First-principles data

compound & symmetry & method & result \\
\hline
KCdFe$_{2}$Br$_{8}$ & C2/m, no. 12 & r2SCAN+U+rVV10 & occupation n_4p per Br atom 5.6; barycentre of the filled part of the Br 4p band referenced to the Fermi energy -2.40 eV \\
ordered Ba$_{1.5}$Sr$_{0.5}$AmIrO$_{6}$ & P$\bar{4}$, no. 81 & DFT (r2SCAN) & occupation n_5p per Ba atom 5.9; barycentre of the filled part of the Ba 5p band referenced to the Fermi energy -12.48 eV; occupation n_6d per Am atom 1.5; barycentre of the filled part of the Am 6d band referenced to the Fermi energy -4.27 eV; occupation n_5f per Am atom 6.1; barycentre of the filled part of the Am 5f band referenced to the Fermi energy -1.46 eV \\
SrCa2Pd2 & P4/mbm & DFT (r2SCAN) & occupation n_4d per Pd atom 9.7; barycentre of the filled part of the Pd 4d band referenced to the Fermi energy -2.65 eV \\
Li2CaHfF8 & I-4 & DFT (r2SCAN) & occupation n_5d per Hf atom 1.4; barycentre of the filled part of the Hf 5d band referenced to the valence band edge E$_{v}$ -2.79 eV; occupation n_2p per F atom 5.7; barycentre of the filled part of the F 2p band referenced to the valence band edge E$_{v}$ -1.46 eV \\